Computed values

- a-HfO2 with a surface OH coverage of 6.7 per nm², reaction Hf(NMe2)4 → HfC8H24N4(H)* (in which the surface's O-H bond parts, with what it took from the surface in brackets; Hf(NMe2)4 = tetrakis(dimethylamido)hafnium) at a full inhibitor layer of dichlorodimethylsilane (bound by SiMe2Cl2 + H* → SiC2H6Cl* + HCl; 3.3 per nm²), less one molecule per cell,, 10 Pa gas pressure, 1.19 nm² cell: transition-state theory on optB88-vdW//r2SCAN+rVV10 (remark: not checked against measurements; a product has no bond to the surface, and might desorb; one patch of a glass that a learned potential made; the product can fall back, so it assumes a further step that takes 1 s; with estimated vibrations) log10 of the net rate per site in s⁻¹, ignoring competing reactions (150 °C) -12.8, log10 of the net rate per site in s⁻¹, ignoring competing reactions (250 °C) -14.3, log10 of the net rate per site in s⁻¹, ignoring competing reactions (350 °C) -15.4